Calculated properties

With scalar-relativistic PBE0, we obtain for an isolated pair of neutral Mo and Hg atoms (lowest electronic state found, relative to the separate atoms) (remark: not checked against measurements) an interaction energy ΔE_int at 0.4 Å of 7683.2 eV, an interaction energy ΔE_int at 0.45 Å of 5357.5 eV, an interaction energy ΔE_int at 0.5 Å of 3820.2 eV, an interaction energy ΔE_int at 0.6 Å of 2096.0 eV, an interaction energy ΔE_int at 0.7 Å of 1221.9 eV and an interaction energy ΔE_int at 0.8 Å of 725.4 eV.
With rev-vdW-DF2, we obtain for CH3 adsorbed on the Ru(0001) surface with 1.3 preadsorbed EtCp ligands per nm² (1.59 nm² cell) (remark: this method missed its lab check on clean surfaces) an E_ads (negative if bound) of -2.33 eV.
With transition-state theory on rev-vdW-DF2//r²SCAN+rVV10, we obtain for the etch step (*CH2)2(*O)SiF + HCl(g) → (*CH2)(*O)SiClF + *CH3 (HCl breaking the Si-C back bond; CH2 in place of two of the site's O neighbours) on α-cristobalite SiO2(101) with a single-silanol density of 4.9 × 10^14 cm⁻² (1.63 nm² cell) (remark: r2SCAN+rVV10 missed its lab check on barriers) a log10 of the pseudo-first-order rate constant in s⁻¹ per free site, from the gas at 1 Torr and 25 °C of -24.3, a log10 of the pseudo-first-order rate constant in s⁻¹ per free site, from the gas at 1 Torr and 250 °C of -12.9, a log10 of the pseudo-first-order rate constant in s⁻¹ per free site, from the gas at 1 Torr and 600 °C of -6.8, a log10 of the rate coefficient in s⁻¹ for crossing the activation barrier from the adsorbed state, 25 °C of -21.9, a log10 of the rate coefficient in s⁻¹ for crossing the activation barrier from the adsorbed state, 250 °C of -7.4 and a log10 of the rate coefficient in s⁻¹ for crossing the activation barrier from the adsorbed state, 600 °C of 0.3.
Calculations on the reaction O-H* + Hf(NMe2)4 → O-Hf(NMe2)3* + HNMe2 (Hf(NMe2)4 = tetrakis(dimethylamido)hafnium) at a full inhibitor layer of acetic acid (bound by AcOH + OH* → C2H3O2* + H2O; 4.5 per nm²), less one molecule per cell, on hydroxylated m-ZrO2(-111) surface (4.5 bridging OH/nm²) (1.33 nm² cell) with r²SCAN+rVV10 (remark: not checked against measurements; from a constrained structure, not a true saddle) yield a ΔETS (vs. separated reactants) of -1.12 eV and a ΔETS, inhibited minus uninhibited surface, each at its best site of 1.35 eV.
With r2SCAN, we obtain for a Ga atom (bonded to 4 O; 2.53 Å from the defect) at interstitial H (charge -1; as a hydroxyl; nearest metals Ga at 2.4 Å, Zn at 2.5 Å, Ga at 2.5 Å, Zn at 2.7 Å and Zn at 2.8 Å) in a-InGaZnO4 (cooling rate 3 K/ps) (remark: such values missed their lab check; a learned potential made the glass; it may ionize in a larger cell; metals trap two of the electrons, and in HSE06 such forms are almost never as stable as charge +1; includes a lasting rearrangement of the glass) a ⁷¹Ga quadrupole coupling C_Q (eQV_zz/h) of -18.0 MHz and an electric field gradient asymmetry parameter of 0.27.
Calculations on (1,3-cyclohexadiene)(p-cymene)ruthenium adsorbed on a full inhibitor layer of acetic acid (bound by AcOH + NH2* → C2H3O2* + NH3; 4.3 per nm²) on amorphous Si3N4 surface with 4.3 NH2 nm⁻² and 4.3 NH nm⁻² (1.16 nm² cell) with transition-state theory on HSE06-D3(BJ)//r²SCAN+rVV10 (remark: not checked against measurements; one patch of a glass that a learned potential made; the slab has a lower form; with estimated vibrations) yield an Arrhenius Ea for molecular desorption at 250 °C of 0.87 eV, a log10[k_des,mol (s⁻¹)] at 150 °C of 8.5, a log10[k_des,mol (s⁻¹)] at 250 °C of 10.5 and a log10[k_des,mol (s⁻¹)] at 350 °C of 11.9.
With rev-vdW-DF2, we obtain for Cl-for-Se substitution in a freestanding 1T-phase SnSe2 monolayer a stable defect charge q (EF = midgap) of 1 e.
With binary-encounter-Bethe (BEB) theory on Hartree-Fock orbitals with an ωB97M-V threshold, we obtain for gaseous FeF(CO)3 (name: tricarbonylfluoroiron) (remark: not checked against measurements; Hartree-Fock's electronic state may differ from DFT's; a ground state's spin is unsure) a total electron-impact ionization cross section at 70 eV of 10.3 Å², a total electron-impact ionization cross section at 100 eV of 10.9 Å², a total electron-impact ionization cross section at 200 eV of 9.92 Å², a total electron-impact ionization cross section at 500 eV of 6.54 Å² and a total electron-impact ionization cross section at 1000 eV of 4.17 Å².
With PBEsol ΔSCF on r²SCAN geometries, we obtain for the (S_C–H_i) defect complex in diamond (C) (charge +1, atom: C with 3 C at 1.51 to 1.56 Å and 1 S at 1.71 Å, 1.7 Å from the defect) (remark: such values missed their lab check) a C 1s XPS chemical shift relative to the defect-free host of 0.96 eV.
With r2SCAN, we obtain for Ni_Si in c-Si (net spin 1 μB at charge +1 and 0 μB at charge 0) (remark: the spin is unsure) a mass-weighted structural difference ΔQ = (Σ mi ΔR_i²)^½ between charge states +1 and 0 of 2.02 amu^½ Å and a maximum atomic displacement between charge states +1 and 0 of 0.12 Å.
Calculations on an O atom (bonded to 1 Ga and 2 Zn at 1.81 to 1.91 Å) in amorphous In-Ga-Zn-O (In:Ga:Zn = 2:1:1) (defect-free, quenched sample 7) with HSE06 on r²SCAN geometries (remark: such values missed their lab check; a learned potential made the glass) yield a ¹⁷O quadrupole coupling constant (C_Q) of 4.89 MHz.
With r²SCAN on r²SCAN+rVV10 geometries, we obtain for an unsupported (010) nanosheet comprising 6 cationic layers of m-Hf0.5Zr0.5O2 (P21/c) (Hf and Zr in alternate planes, 1×2 cell, bare) (remark: not checked against measurements) a surface formation energy (mean of both faces) of 1.46 J/m², an energy with respect to the bulk monoclinic (P21/c) phase of 404.6 meV per cation and an unsigned vacuum potential jump ΔV_vac between opposite faces of 0.02 eV.
Calculations on fluorite CoSi2(110) with a flat, clean surface (120 Å² surface cell) with LAK + Boltzmann transport (remark: the same calculation in r2SCAN missed its lab check on pure metals; the bare face reconstructs in this cell) yield a drift-momentum loss fraction 1 − p on electron scattering (specular = 0) of 0.296, a resistivity increase due to surface scattering times film thickness, per surface, for thick films, averaged over the direction of current flow of 5.20 μΩ cm nm, an excess resistivity × film thickness per surface, thick-film limit, for current flow along [1-10] of 1.79 μΩ cm nm, an excess resistivity × film thickness per surface, thick-film limit, for current flow along [001] of 8.70 μΩ cm nm, a fraction of drift momentum lost in electron scattering, 1 - p, before relaxation (0 if specular) of 0.227 and a resistivity increase due to surface scattering times film thickness, per surface, for thick films with specularity set to zero of 17.57 μΩ cm nm.
Calculations on cyclo[CH2CH2CH2CHCHCH]* on Ru/Si-terminated CsCl-type RuSi(110) with r²SCAN+rVV10//rev-vdW-DF2 (remark: the same calculation in rev-vdW-DF2 missed its lab check) yield a formation energy with CH4(g) and H2(g) as reference states of 5.52 eV.
Calculations on the reaction BuNH2 → C4H10N* + H* (by N-H scission, with the H going to the surface's N; BuNH2 = butylamine) on bare TiN(100) (1.16 nm² cell) with RPBE//r²SCAN+rVV10 (remark: not checked against measurements) yield an energy of the adsorbed products relative to the separated reactants of 1.01 eV.
Calculations on an In atom (bonded to 5 O; 3.25 Å from the defect) at interstitial H (charge -1; as a hydroxyl; nearest metals Zn at 2.3 Å, Zn at 2.4 Å, In at 2.5 Å, In at 2.7 Å and In at 3.3 Å) in amorphous In-Ga-Zn-O (In:Ga:Zn = 2:1:2) with LAK on r²SCAN geometries (remark: such values missed their lab check, which had only other elements; a learned potential made the glass; metals trap two of the electrons, and in HSE06 such forms are almost never as stable as charge +1; includes a lasting rearrangement of the glass) yield an indium-115 quadrupolar coupling C_Q of -178 MHz.
With r²SCAN+rVV10, we obtain for the reaction MoOCl4 → MoOCl3* + Cl* at a full inhibitor layer of aniline (bound by aniline → C6H6N* + ½ H2; 2.0 per nm²) on clean W(110) (1.48 nm² cell) (remark: not checked against measurements) a ΔETS (vs. separated reactants) of -5.21 eV, a transition-state energy relative to the adsorbed state of 0.50 eV and an energy of the adsorbed products relative to the separated reactants of -5.50 eV.
With ωB97X-D3(BJ), we obtain for the gas-phase oxidative addition Ir(acac) + HCl → IrH(acac)Cl (acac: acetylacetonate) a net charge on the Ir atom in reactant 1 by Hirshfeld partitioning of 0.05 e, a r(Cl-H) for the reacting bond of reactant 2 of 1.28 Å, a BO_Mayer(Cl–H) of the reacting bond in reactant 2 of 0.99 and a Hirshfeld charge on Cl in the second reactant of -0.13 e.
Calculations on the reaction Si-Si + NH3 → Si-NH2 + H-Si of one molecule with one Si-Si bond in hydrogenated amorphous silicon, with 10% H (modelled as H12Si108) (at the bond with the lowest transition state found) with r²SCAN+rVV10 (remark: barely checked against measurements; a learned potential made the glass; probably about 0.2 eV too low, to judge by coupled cluster on molecules; includes the molecule's move from another atom, where it may react more easily) yield an activation energy relative to the molecule's lowest-energy state next to the bond of 1.89 eV.
With r²SCAN+SOC, we obtain for tetragonal BaRu2P2 (barium ruthenium phosphide) in I4/mmm (r2SCAN structure) a ρ₀λ product along a (constant mean free path approximation) of 20.0 ×10⁻¹⁶ Ω m², a ρ₀λ product along c (constant mean free path approximation) of 35.6 ×10⁻¹⁶ Ω m² and a ratio λ/⟨σ⟩ of mean free path to direction-averaged conductivity (constant λ) of 23.4 ×10⁻¹⁶ Ω m².
With r²SCAN-D4//ωB97X-D3(BJ), we obtain for gaseous Te(iPr) (name: isopropyltellurium) (remark: not checked against measurements) an anion VDE of 1.73 eV.
With r²SCAN+rVV10, we obtain for an Y_Hf–V_O pair at the 180° domain wall lying in the (010) plane of the polar o-phase (Pca2₁) of Hf0.5Zr0.5O2 (with the tetragonal pattern kept and the polar layers in register, cations ordered in planes that alternate along c, charge +1, defect at (0, 0, 0) and (-0.25, -0.25, 0.25) of the non-polar parent's cell, 3-fold O site, one defect per 53 Å² of wall) (remark: not checked against measurements; uncorrected for its images' field, which can attract the wall) an absolute difference in defect energy between the two domains of 0.068 eV.
Calculations on Vac_In in c-In2O3 (charge -2, spin 1/2, on the In site with 6 O at a mean 2.19 Å, about C1 symmetry, nucleus: In with 6 O at 2.07 to 2.28 Å, 2.28 Å from the atom with the most spin) with r²SCAN on HSE06 geometries (remark: this charge is never the stable one) yield a CQ(¹¹⁵In) of -113 MHz and a Voronoi atomic spin population ρ of -0.006 electrons.
Calculations on a free-standing (001) film of 6 cation layers cut from polar orthorhombic (Pca21) HfO2 (polar axis c, 1×2 cell, with 2 × (OH⁻ added on the positive face and H⁺ added on the negative face), doped with 2 Nd for Hf and 1 O vacancy per 52 Å² cell, dopants in the outermost cation layer at the polarization's negative face) with r²SCAN on r²SCAN+rVV10 geometries (remark: not checked against measurements) yield a solution energy (taking up hexagonal Nd2O3 and giving off monoclinic HfO2) of -0.676 eV per Nd.
With harmonic transition-state theory on optB88-vdW//rev-vdW-DF2, we obtain for the dissociation of adsorbed SiH into adsorbed H and Si on Rh(211) (remark: the same calculation in rev-vdW-DF2 missed its lab check on barriers) a log10(kf/s⁻¹) at 200 °C of 13.0, a log10(kf/s⁻¹) at 300 °C of 13.1, a log10(kf/s⁻¹) at 400 °C of 13.1 and a log₁₀(k_−1/s⁻¹), reverse step, per site with θ = 1 for each reacting adsorbate, T = 300 °C of 9.9.
Calculations on an ordered monolayer of the sulfonic acid C8H18O3S (R-SO3H → RSO3* + ½ H2, R = octyl) on bare Mo(110) (4.77 molecules per nm², 1 per cell) with rev-vdW-DF2 (remark: this kind of calculation missed its lab check; such tilts were far too large) yield a tail tilt angle θ from the surface normal of 35 degrees.
With RPBE + transition-state theory with a kT/h prefactor, we obtain for a Si dangling bond with mixed back-bonding (two O, one Si) near SiO2-covered Si(001), model 2 (0.9 Å into the amorphous SiO2 from interface 1, total charge 0, reaction: Si-H + HF → Si-F + H2) (remark: one path at one site in one model; not checked against measurements) a log10 k_−1 (k_−1 in s⁻¹, reverse step, ZPE-corrected) at 125 °C of -21.5 and a log10 k_−1 (k_−1 in s⁻¹, reverse step, ZPE-corrected) at 400 °C of -7.2.
With PBEsol, we obtain for the band of the bend of OH bonded to two Hf (the 2nd highest in wavenumber of 3 such; one mode per cell) at the reacting site before the step O-H* + SiMe3(NMe2) → O-SiMe3* + HNMe2 on hydroxylated monoclinic HfO2(001), with 7.6 bridging OH per nm² (1.1 nm² cell) (remark: such values missed their lab check in r2SCAN+rVV10) a harmonic vibrational frequency of 653 cm^-1.
With HSE06 (partly with r²SCAN force constants) + T-matrix and Boltzmann transport, we obtain for Br_O in alpha-Al2O3 in R-3c (charge +1, no free-carrier scattering, 1e20 defects/cm³, averaged over directions) (remark: the same calculation in r2SCAN missed its lab check on dopants that give free carriers; the defect's scattering is probably a little low) a loss of lattice thermal conductivity (LTC) at 300 K of 27 % and an increase in thermal resistivity at 300 K of 9.7 m K/kW.
Calculations on a Ga atom (bonded to 4 O; 3.70 Å from the defect) at an O vacancy holding one H (charge +1; as H on metal; the missing O was bonded to 1 In, 1 Ga and 1 Zn; nearest metals In at 1.8 Å, Zn at 2.5 Å, Ga at 2.6 Å, In at 3.2 Å and Zn at 3.4 Å) in amorphous In-Ga-Zn-O (In:Ga:Zn = 1:1:4) with HSE06 on r²SCAN geometries (remark: such values missed their lab check; a learned potential made the glass) yield a ⁷¹Ga quadrupole coupling C_Q (eQV_zz/h) of 8.6 MHz.
With LAK ΔSCF on r²SCAN geometries, we obtain for a Zn atom (neighbours O at 1.85, 1.94 and 2.09 Å; H at 1.83 Å; nearest metal Zn at 2.69 Å; 1.83 Å from the defect) at an O vacancy holding two H (charge +2; as one H on metal and a hydroxyl; the missing O was bonded to 1 Ga and 3 Zn; nearest metals Ga at 1.9 Å, Zn at 1.9 Å, Zn at 2.1 Å, Zn at 2.8 Å and Zn at 3.3 Å) in amorphous gallium zinc oxide with an atomic Ga:Zn ratio of 1:2 (remark: not checked against measurements; a learned potential made the glass; without the cell's charged background, about 0.2 eV higher per unit of positive charge) a Zn 2p XPS binding energy shift vs. the mean over Zn atoms in the defect-free film of 0.51 eV.
Calculations on dissociative electron attachment to gas-phase CaBr2 yielding CaBr⁻ + Br with CCSD(T)//ωB97X-D3(BJ) (remark: not checked against measurements) yield a thermochemical threshold at 0 K of 3.02 eV.